First-principles data

When Mg4P6N12Te (space group P6_3mc) is calculated with DFT-r2SCAN, the density is 2.95 g/cm³, the energy above competing phases is 183 meV/atom and the cohesive energy is 4.55 eV/atom.

We ran DFT-r2SCAN on Si31C33 (space group P-43m) and found that its density is 3.23 g/cm³, its energy above competing phases is 51 meV/atom and its cohesive energy is 6.43 eV/atom.

We ran r²SCAN+rVV10 on Cs2AgTaTe4 (space group P-1) and found that its density is 5.60 g/cm³, its energy above competing phases is 30 meV/atom and its cohesive energy is 3.65 eV/atom.

We ran DFT-r2SCAN on Sc3Al5O12 (space group Ia-3d) and found that its density is 3.86 g/cm³, its energy above competing phases is 27 meV/atom and its cohesive energy is 6.69 eV/atom.

When Be2GeS4 (space group I-4) is calculated with r²SCAN+rVV10, the density is 3.01 g/cm³, the energy above competing phases is 35 meV/atom and the cohesive energy is 4.29 eV/atom.

When Ag2Zn2Fe(PO4)3 (space group Cc) is calculated with DFT-PBEsol, the density is 5.18 g/cm³.

We ran DFT-r2SCAN on CaSi2 (space group I4_1/amd) and found that its density is 2.61 g/cm³, its cohesive energy is 4.21 eV/atom and its states at Fermi level is 0.252 per eV per atom. Experimentally, it has a density of 2.58 g/cm³ (α-ThSi2 type, high-pressure high-temperature synthesised form, X-ray diffraction).

We ran r²SCAN+rVV10 on half-Heusler TaCoSn and found that its density is 11.59 g/cm³, its energy above competing phases is -129 meV/atom and its cohesive energy is 5.87 eV/atom.

When NbTeSe (space group Imm2) is calculated with DFT-PBEsol, the density is 6.42 g/cm³, the energy above competing phases is 63 meV/atom and the states at Fermi level is 0.82 per eV per atom.

We ran DFT-r2SCAN on LiBaYMgCd2Sb4 (space group P2_1/m) and found that its density is 5.44 g/cm³ and its cohesive energy is 3.00 eV/atom.

When GeSb3Se6 (space group R3) is calculated with vdW-DF3-opt2, the density is 5.43 g/cm³, the energy above competing phases is 118 meV/atom and the states at Fermi level is 0.45 per eV per atom.

We ran DFT-r2SCAN on TaWC2 (space group P6_3/mmc) and found that its density is 15.11 g/cm³, its energy above competing phases is 193 meV/atom, its cohesive energy is 8.03 eV/atom and its states at Fermi level is 0.44 per eV per atom.

When Al5Nb3O12 (space group Cmcm) is calculated with r²SCAN+rVV10, the density is 5.04 g/cm³, the energy above competing phases is 99 meV/atom and the cohesive energy is 6.65 eV/atom.

When MgInMoF6 (space group Imma) is calculated with r²SCAN+U, the density is 3.83 g/cm³ and the energy above competing phases is 31 meV/atom.

We ran DFT-r2SCAN on GdB3O6 (space group C2/m) and found that its density is 4.06 g/cm³, its energy above competing phases is 66 meV/atom and its cohesive energy is 6.84 eV/atom.

We ran r²SCAN+rVV10 on Th3O4S (space group R-3m) and found that its density is 9.74 g/cm³, its energy above competing phases is 63 meV/atom and its cohesive energy is 7.83 eV/atom.